We ran r²SCAN on AcAl2Ge2 (I4/mmm) and found that its cell volume per atom is 22.0 A^3/atom.
When VI2 (vanadium(II) iodide) (R-3m) is calculated with r2SCAN+rVV10, the cell volume per atom is 32.0 A^3/atom.